First-principles data

dissociation of adsorbed MoOCl2 into adsorbed MoCl2 and O on Mo/Si-terminated tetragonal MoSi2(110); optB88-vdW//rev-vdW-DF2 (remark: the same calculation in rev-vdW-DF2 missed its lab check); Ea from the adsorbed reactant 0.80 eV
the reaction Al(C2H5)F* → AlF* + C2H5* on Al-terminated γ-TiAl(110); r²SCAN+rVV10//rev-vdW-DF2 (remark: the same calculation in rev-vdW-DF2 missed its lab check; the slab's lower magnetic state isn't used; the top lies below the separated reactants or products); Ea from the adsorbed reactant 0.53 eV
*Si2H6 → *SiH3SiH2 + *H on Rh(111) predosed with silicon to 9.9 atoms nm⁻², supercell area of 1.01 nm²; optB88-vdW//rev-vdW-DF2 (remark: the same calculation in rev-vdW-DF2 missed its lab check on clean surfaces' barriers); Ea from the adsorbed reactant 0.33 eV; reverse Ea relative to isolated adsorbed products 1.35 eV; transition-state energy relative to the gas-phase reactant -0.13 eV
reaction NiCp2* → Ni(Cp)* + (Cp)* on Ni/Si-terminated NiSi(111); rev-vdW-DF2 (remark: this method missed its lab check; the saddle has no imaginary mode on a rigid slab; the saddle is mainly another motion than the bond's breaking); Ea from the adsorbed reactant 1.35 eV; transition-state energy relative to the gas-phase reactant -0.56 eV